Crystal, Case, Functional, Remark, Result
InGaZnO4 quenched into the amorphous state at 270 K ps⁻¹, hydroxyl's H at interstitial H (charge -1; with two electrons trapped on metals), r2SCAN, "such values missed their lab check, which had only other elements; a learned potential made the glass; some sites may ionize in a larger cell; some sites aren't minima in HSE06; most sites include a lasting rearrangement of the glass; most sites are probably less stable than at charge +1", average absolute value of C_Q(²H) across the 6 O–H sites whose O has 2 In and 1 Zn bonded neighbors 0.225 MHz; average absolute value of C_Q(²H) across the 5 O–H sites whose O has 1 In and 2 Zn bonded neighbors 0.263 MHz
"amorphous multicomponent oxide with In, Ga and Zn cations in a mole ratio of 1:3:2", hydroxyl's H at interstitial H (charge +1), LAK on r²SCAN geometries, "such values missed their lab check, which had only other elements; a learned potential made the glass; some sites include a lasting rearrangement of the glass", "average absolute value of C_Q(²H) across the 3 O–H sites whose O has 1 Ga and 2 Zn bonded neighbors 0.198 MHz; average absolute value of C_Q(²H) across the 6 O–H sites whose O has 1 In and 1 Ga bonded neighbors 0.241 MHz; size of the quadrupole coupling C_Q of ²H (mean over the 4 sites where its O is bonded to 1 In, 1 Ga and 1 Zn) 0.260 MHz; average absolute value of C_Q(²H) across the 3 O–H sites whose O has 1 In and 1 Zn bonded neighbors 0.246 MHz; average absolute value of C_Q(²H) across the 5 O–H sites whose O has 1 In and 2 Zn bonded neighbors 0.255 MHz"
amorphous Ga-Zn-O with Ga:Zn = 1:2, H on metal at an O vacancy holding one H (charge -1; with two electrons trapped on metals), LAK on r²SCAN geometries, "such values missed their lab check, which had only other elements; a learned potential made the glass; some sites may ionize in a larger cell; some sites include a lasting rearrangement of the glass; most sites are probably less stable than at charge +1", "²H nuclear quadrupole coupling constant C_Q (mean absolute value, 23 sites) 0.069 MHz; unsigned quadrupolar coupling C_Q of the ²H nucleus, lowest value among 23 sites 0.029 MHz; magnitude of the ²H NQCC C_Q, highest of 23 sites 0.092 MHz; spread (1 s.d.) in the absolute value of the nuclear quadrupole coupling constant C_Q of ²H among 23 sites 0.015 MHz; size of the quadrupole coupling C_Q of ²H, mean over the 5 sites where it's bonded to 1 Ga 0.080 MHz; mean magnitude of the nuclear quadrupole coupling constant C_Q of ²H over the 5 sites bonded to 1 Ga and 1 Zn 0.080 MHz"